First-principles data

B1 TiC by GGA-PBEsol (remark: doubtful: it includes the strain energy of another functional's geometry) -> enthalpy of formation -0.9 eV/atom; vs measured: formation enthalpy -43.9 kcal/mol (cubic face-centered)
Mo$_2$Se$_2$TeS, 2D sheet by GGA-PBEsol (remark: doubtful: it includes the strain energy of another functional's geometry) -> enthalpy of formation -0.5 eV/atom
monoclinic Y$_4$HfZrSi$_2$O$_{14}$ (Cm, no. 8) by MACE-MPA-0 (machine-learned potential) -> enthalpy of formation -3.5 eV/atom
monoclinic WMoS$_2$Te$_2$ (Cm, no. 8) by vdW-DF-C09 -> enthalpy of formation -0.6 eV/atom
monoclinic HfSi$_2$N$_4$ (Pm, no. 6) by PET-OMAD-S (machine-learned potential) -> enthalpy of formation -1.2 eV/atom
cubic double perovskite Sr$_2$ScTaO$_6$ by GGA-PBE -> enthalpy of formation -3.2 eV/atom
orthorhombic Ge$_2$SSe (Pmc2$_1$, no. 26) by DFT-LDA (remark: doubtful: it includes the strain energy of another functional's geometry) -> enthalpy of formation -0.3 eV/atom
rhombohedral InGaSeTe (R3m, no. 160) by DFT-LDA -> enthalpy of formation -0.4 eV/atom